Calculated properties

compound; theory; result; measured
orthorhombic nickel germanide (101)/cubic cesium lead chloride (110) interface; r²SCAN+rVV10; "shortest distance across 2.20 Å; interface dipole 0.358 eV"; -
F-43m AlAs(111)A on F-43m GaAs(111)B, fit 3; r²SCAN+rVV10 with HSE06 band edges; "valence offset (film less substrate) -0.648 eV; conduction offset (film less substrate) 0.0263 eV"; "the interface of AlAs with GaAs: valence band offset = 0.4 eV (in size, film, (110) face, GaAs grown on AlAs, MBE at 580 C); the interface of GaAs with AlAs: conduction band offset = 0.29 eV (AlAs's edge is the higher, 300 K)"